{"formula": "bare (111) surface of cubic bixbyite In₂O₃", "case": "surface In atom (bonded to 5 O, and to Cl of the adsorbate; 1.3 Å below the adsorbate-free surface's top heavy atom) beside reacted TaCl5 (split into Cl4Ta (on In and O) and Cl (on In)), surface concentration Γ = 0.56 nm⁻²", "xc": "r²SCAN ΔSCF on r²SCAN+rVV10 geometries", "remark": "its lab check passed, but had no case like this; other products may be lower", "In 3d5/2 core-level shift with respect to the substrate line [eV]": 0.53, "ΔBE_initial(In 3d5/2) vs. substrate peak [eV]": 0.51, "final-state term of ΔEB(In 3d5/2) relative to the substrate peak [eV]": 0.02}
{"formula": "clean InP(110) surface", "case": "surface In atom (bonded to 3 P, and to F of the adsorbate; 0.3 Å below the adsorbate-free surface's top heavy atom) beside the adsorbed product of the step WF6 → WF5* + F*, surface concentration Γ = 0.68 nm⁻²", "xc": "r²SCAN ΔSCF on r²SCAN+rVV10 geometries", "remark": "its lab check passed, but had no case like this; the product may have lower forms", "In 3d5/2 core-level shift with respect to the substrate line [eV]": -0.07, "ΔBE_initial(In 3d5/2) vs. substrate peak [eV]": -0.43, "final-state term of ΔEB(In 3d5/2) relative to the substrate peak [eV]": 0.36}